First-principles data

AuBe2(10-11) surface (P6_3/mmc) / r²SCAN / surface energy: 1.55 J/m2
ZnIn3AsSe4 (P1) / an optimally tuned hybrid (PBE-based, with a spin-orbit correction) / calculated excess of the least direct gap over the band gap, by the optimally tuned hybrid: 0.00 eV
Sr4Ti4N7 (P-42m) / r²SCAN (remark: the magnetic order is undecided) / net moment: 0.06 μB/atom
LiGaGe2Si5As2 (P3m1), temperature: 300 / Boltzmann equation in PET-MAD, on a structure that the potential relaxed and DFT didn't (remark: without scattering by electrons) / mean lattice thermal conductivity at 300 K by the Boltzmann equation in a learned potential: 18.89 W/(m K) / lattice thermal conductivity in its best direction at 300 K by the Boltzmann equation in a learned potential: 26.37 W/(m K) / lattice thermal conductivity in its worst direction at 300 K by the Boltzmann equation in a learned potential: 3.91 W/(m K) / ratio of the best direction's lattice thermal conductivity to the worst's at 300 K by the Boltzmann equation in a learned potential: 6.74 / mean lattice thermal conductivity with one isotope of each element at 300 K by the Boltzmann equation in a learned potential: 20.25 W/(m K) / lattice thermal conductivity along a at 300 K by the Boltzmann equation in a learned potential: 26.37 W/(m K)